First-principles data

1. the second intermediate in the aqueous cleavage of the Si-O bond of SiF3-OGe(OH)3 (a cluster model of SiGe's oxide) by H3PO4, 3 further explicit waters, etchant at 1 mol/L, associative path; at this point: adduct: B3LYP-D4/C-PCM Si–O distance to the leaving group 1.723 angstrom
2. first transition state in the aqueous cleavage of the Si-O bond of Si(CH3)2F-OSiH3 (a cluster model of a low-k organosilicate) by OH⁻, 3 further explicit waters, etchant at 1 mol/L, associative path; at this point: Si-O forms: B3LYP-D4/C-PCM Si–O distance to the leaving group 1.643 angstrom, absolute value of the imaginary frequency 34 cm^-1, incipient Si–O bond length 2.911 angstrom, angle between the incoming and leaving groups at the reaction center 77 deg
3. first transition state in the aqueous cleavage of the Si-O bond of Si(CH2CH2CF3)(OH)2-OSiH3 (a cluster model of a low-k film or a silane's monolayer) by F⁻, 3 further explicit waters, etchant at 1 mol/L, associative path; at this point: Si-F forms: B3LYP-D4/C-PCM Si–O distance to the leaving group 1.706 angstrom, absolute value of the imaginary frequency 109 cm^-1, incipient Si–F bond length 2.109 angstrom, angle between the incoming and leaving groups at the reaction center 175 deg
4. second intermediate in the aqueous cleavage of the Si-O bond of Si(OH)2F-OSiH3 (a cluster model of SiO2) by acid hydrolysis with H3O⁺, 6 further explicit waters, etchant at 1 mol/L, associative path; at this point: adduct: B3LYP-D4/C-PCM Si–O distance to the leaving group 1.783 angstrom